Crystal, Space group, Case, Method, Remark, Result
Sn₆S₅, "C2/m, no. 12", -, DFT (PBEsol), -, D(E) averaged from about 0.4 eV below to about 0.4 eV above EF 0.307 states/eV per atom
SbTeSe₄, "C2/c, no. 15", under biaxial strain of +1.5% in the (001) plane, MS-PBEl, -, D(E) averaged from about 0.4 eV below to about 0.4 eV above EF 0.372 states/eV per atom
Ca₄Zn₂N₂BiSb, "P4/mmm, no. 123", P4/mmm atomic arrangement with 100% mixed pairs, DFT (r2SCAN), -, D(E) averaged from about 0.4 eV below to about 0.4 eV above EF 0.109 states/eV per atom; energy per atom referenced to the I4/mmm atomic arrangement -0.773 meV per atom
CoPt₄, "I4/mmm, no. 139", spin polarisation off, DFT (r2SCAN), -, D(E) averaged from about 0.4 eV below to about 0.4 eV above EF 1.535 states/eV per atom
YSi2, C2/c, on the lattice of NpSi2, DFT (PBEsol), -, D(E) averaged from about 0.4 eV below to about 0.4 eV above EF 0.438 states/eV per atom
AgPtB, P-3m1, -, DFT (PBEsol), "doubtful: the cells may differ in a second way, such as a distortion that only some of them made, so their differences needn't come from the stated change", D(E) averaged from about 0.4 eV below to about 0.4 eV above EF 0.388 states/eV per atom
Sc₈Ge₄TeSe₃, "R3̄m, no. 166", with the lattice vectors of Sc₈Si₄TeSe₃, DFT (PBEsol), -, D(E) averaged from about 0.4 eV below to about 0.4 eV above EF 0.279 states/eV per atom; isotropic Poisson ratio (VRH) 0.274; longitudinal acoustic velocity (polycrystalline average) 5.287 km s⁻¹; transverse acoustic velocity vT in polycrystalline form 2.950 km s⁻¹; Debye temperature ΘD from the average sound velocity 357.8 K
ordered NbW₀.₂₅Mo₀.₇₅, "P4/mmm, no. 123", -, DFT (PBEsol), -, D(E) averaged from about 0.4 eV below to about 0.4 eV above EF 0.676 states/eV per atom
Nb7Co6, R-3m, at 16 GPa, BEEF-vdW, -, D(E) averaged from about 0.4 eV below to about 0.4 eV above EF 1.006 states/eV per atom
Ti2Nb2CoAl7, Imm2, -, DFT (PBEsol), -, D(E) averaged from about 0.4 eV below to about 0.4 eV above EF 0.623 states/eV per atom; electron spin polarization in an energy window around EF -1.44 %; highest spin moment of any atom 0.565 Bohr magnetons
WFeCo₆, "P4/mmm, no. 123", -, DFT (PBEsol), not the ground state; doubtful, D(E) averaged from about 0.4 eV below to about 0.4 eV above EF 1.373 states/eV per atom; electron spin polarization in an energy window around EF -15.16 %
Ag₁₃In₃, "Amm2, no. 38", "ε_[100] = +2%, uniaxial", BEEF-vdW, -, D(E) averaged from about 0.4 eV below to about 0.4 eV above EF 0.311 states/eV per atom; energy relative to the unstrained structure 0.744 meV per atom; tension-positive uniaxial stress 0.471 GPa
Au₃InSb₂, "Cmcm, no. 63", "ε_[100] = +2%, uniaxial", SCAN, -, D(E) averaged from about 0.4 eV below to about 0.4 eV above EF 0.344 states/eV per atom; energy relative to the unstrained structure 0.872 meV per atom; tension-positive uniaxial stress 0.778 GPa
YGa3, I4/mmm, -, TM, -, D(E) averaged from about 0.4 eV below to about 0.4 eV above EF 0.494 states/eV per atom
In₂Al₄N₃Sb₃, "Cm, no. 8", with the lattice vectors of In₂Al₄N₃As₃, optPBE-vdW, -, D(E) averaged from about 0.4 eV below to about 0.4 eV above EF 0.214 states/eV per atom
Pr₂Hf₂O₅S₂, "I4/mmm, no. 139", -, DFT (PBEsol), -, D(E) averaged from about 0.4 eV below to about 0.4 eV above EF 1.019 states/eV per atom; electron spin polarization in an energy window around EF 99.88 %; highest spin moment of any atom 1.896 Bohr magnetons
Ca₂Ag₇AuP₄, "Pm, no. 6", under biaxial strain of +2.4% in the (001) plane, mBEEF, -, D(E) averaged from about 0.4 eV below to about 0.4 eV above EF 0.153 states/eV per atom
MoVPt₂Se₈, "P2, no. 3", -, r²SCAN+rVV10, doubtful, D(E) averaged from about 0.4 eV below to about 0.4 eV above EF 0.306 states/eV per atom; electron spin polarization in an energy window around EF -27.61 %; highest spin moment of any atom 1.574 Bohr magnetons
TlSe-type InGaSe2, I4/mcm, started as I4cm, hybrid DFT (HSE06), -, D(E) averaged from about 0.4 eV below to about 0.4 eV above EF 0.102 states/eV per atom
Ni₅Cu₇, "Cmmm, no. 65", -, optB88-vdW, -, D(E) averaged from about 0.4 eV below to about 0.4 eV above EF 0.922 states/eV per atom; electron spin polarization in an energy window around EF -19.25 %; highest spin moment of any atom 0.252 Bohr magnetons
Hf3GaC2, P63/mmc, -, DFT (PBEsol), -, D(E) averaged from about 0.4 eV below to about 0.4 eV above EF 0.244 states/eV per atom
VO₂, "Pbcn, no. 60", -, SCAN+rVV10, -, D(E) averaged from about 0.4 eV below to about 0.4 eV above EF 0.299 states/eV per atom; electron spin polarization in an energy window around EF 99.94 %; highest spin moment of any atom 1.131 Bohr magnetons
TiNb3Co8, P3m1, -, vdW-DF, -, D(E) averaged from about 0.4 eV below to about 0.4 eV above EF 1.455 states/eV per atom; electron spin polarization in an energy window around EF -5.77 %; highest spin moment of any atom 0.540 Bohr magnetons
Y₄SnPTe₂, "Imma, no. 74", C2/m atomic arrangement with 62% mixed pairs, r²SCAN+SOC, -, D(E) averaged from about 0.4 eV below to about 0.4 eV above EF 0.265 states/eV per atom